First-principles data

Calculations on an In atom (bonded to 5 O; to 6 O without the defect; 2.64 Å from the defect) at an O vacancy (charge +2; the missing O was bonded to 3 In and 1 Ga; nearest metals Ga at 2.1 Å, In at 2.3 Å, In at 2.6 Å, In at 2.6 Å and Ga at 3.3 Å) in amorphous InGaZnO₄ with a low mass density of 5.53 g cm⁻³ with r2SCAN meta-GGA (remark: such values missed their lab check, which had only other elements; a learned potential made the glass; includes a lasting rearrangement of the glass) yield a quadrupole coupling C_Q of ¹¹⁵In of 433 MHz and a field-gradient asymmetry η of 0.20.